Computed values

We ran HSE06 on r²SCAN geometries on an O atom (bonded to 2 Ga and 1 Zn; 3.95 Å from the defect) at an O vacancy holding two H (charge +2; as one H on metal and a hydroxyl; the missing O was bonded to 1 In, 1 Ga and 2 Zn; nearest metals Ga at 1.8 Å, In at 2.1 Å, Zn at 2.4 Å, Zn at 2.5 Å and In at 3.5 Å) in melt-quenched amorphous InGaZnO$_4$ (quench rate 270 K/ps) (remark: such values missed their lab check; a learned potential made the glass) and found that its ¹⁷O NMR quadrupolar coupling parameter C_Q is -3.94 MHz.